r2SCAN predicts that a (001) slab of orthorhombic barium disilicide (Ba termination above 2 Si) has an E_surf of 0.5 J m-2.
r2SCAN+rVV10 predicts that the (10-12) surface of BaSrAg2P2 (P-3m1) (ending in P over Ag) has an E_surf of 0.9 J m-2.
r2SCAN predicts that a (101) slab of YCo₄B₄ (P4₂/nmc) (a half layer of Y₂B₂ termination above Co) has an E_surf of 2.7 J m-2.
r2SCAN gives a (010) slab of Gd₂Ni₂In (Cmmm) (a half layer of In termination above Gd) an E_surf of 1.2 J m-2.
r2SCAN gives the (0001) surface of CaZnSn (P63/mmc) (ending in half a plane of Ca over ZnSn) an E_surf of 0.8 J m-2.
r2SCAN predicts that a (100) slab of CrP₂ (chromium diphosphide) (C2/m) (P termination above P and Cr) has an E_surf of 1.5 J m-2.
r2SCAN predicts that a (001) slab of TlAgSe (Pnma) (Tl termination above Se) has an E_surf of 0.3 J m-2.
r2SCAN+rVV10 predicts that a (102) slab of ordered Mg₀.₅Cd₀.₅Te (I-42d) (MgCdTe₂ termination above MgCdTe₂) has an E_surf of 0.4 J m-2.
r2SCAN+rVV10 predicts that the (001) surface of NH4NaSO4·2H2O (P212121) (ending in Na over O) has an E_surf of 0.4 J m-2.
r2SCAN predicts that a (100) slab of rock-salt gallium telluride (GaTe termination above GaTe) has an E_surf of 0.2 J m-2.
r2SCAN predicts that a (001) slab of UOSe (uranium oxyselenide) (P4/nmm) (Se termination above U) has an E_surf of 0.3 J m-2.
r2SCAN predicts that the (10-10) surface of hexagonal diamond Si (P63/mmc) (ending in Si over Si) has an E_surf of 1.4 J m-2. In experiments on Si (Fd-3m), the surface energy is 1.24 J/m².
r2SCAN+rVV10 gives the (011) surface of CaAg2F6 (P-1) (ending in F over 2 F) an E_surf of 0.4 J m-2.
r2SCAN predicts that a (10-11) slab of WRu₃ (P6₃/mmc) (WRu termination above 2 Ru) has an E_surf of 3.1 J m-2.
r2SCAN+U gives the (110) surface of β-BiFeO3 (Pnma) (ending in Bi over half a plane of O, O and O) an E_surf of 0.9 J m-2.
r2SCAN gives a (10-10) slab of NaBe₄SbO₇ (P6₃mc) (a half layer of O termination above NaBeSbO) an E_surf of 1.8 J m-2.
r2SCAN gives the (100) surface of LaRhIn5 (P4/mmm) (ending in half a plane of In over LaRhIn2) an E_surf of 1.0 J m-2.
r2SCAN predicts that a (100) slab of Pr₅Tl₃ (I4/mcm) (Pr termination above Tl) has an E_surf of 1.0 J m-2.
r2SCAN gives a (110) slab of YHfRh₂ (P4/mmm) (YHfRh₂ termination above YHfRh₂) an E_surf of 1.4 J m-2.
r2SCAN+rVV10 gives a (001) slab of C₇H₈BNO₂ (P2₁2₁2₁) (H termination above CH, H, H, CO, H, BO, C, HN and CH) an E_surf of 0.2 J m-2.
r2SCAN predicts that a (141) slab of Ca₃Si₂As₄ (P2₁/c) (3 Si termination above Si) has an E_surf of 0.6 J m-2.
r2SCAN predicts that a (010) slab of CrB-type nickel monoboride (Ni termination above B) has an E_surf of 2.0 J m-2.
r2SCAN predicts that a (100) slab of BaB₆ (barium hexaboride) (Pm-3m) (a half layer of Ba termination above B) has an E_surf of 2.5 J m-2.
r2SCAN gives the (001) surface of Zr4NbC4 (I4/m) (ending in Zr4NbC4 over Zr4NbC4) an E_surf of 1.7 J m-2.
r2SCAN gives the (100) surface of Cd2Si2AsP3 (C2) (ending in half a plane of P over CdSi) an E_surf of 1.1 J m-2.
r2SCAN+rVV10 predicts that the (001) surface of PtGe2Te2Se2 (C2/m) (ending in Se over GeTe) has an E_surf of 0.2 J m-2.
r2SCAN gives a (10-10) slab of PrCuIn (P-62m) (Pr termination above Cu) an E_surf of 1.2 J m-2.
r2SCAN gives the (001) surface of ScCoP (Pnma) (ending in Sc over P) an E_surf of 2.0 J m-2.
r2SCAN gives the (0001) surface of Ca2Zn6Ga (P-3m1) (ending in half a plane of Ga over Ca) an E_surf of 0.8 J m-2.
r2SCAN gives a (001) slab of Rb₂WO₄ (rubidium tungstate) (C2/m) (2 O termination above W) an E_surf of 0.3 J m-2.
r2SCAN+U gives a (011) slab of Co₂(SeO₃)F₂ (Pnma) (O termination above Se) an E_surf of 0.5 J m-2.
r2SCAN gives a (0001) slab of Sc₆VO₁₂ (R-3) (3 O termination above 3 O and 3 Sc) an E_surf of 0.8 J m-2.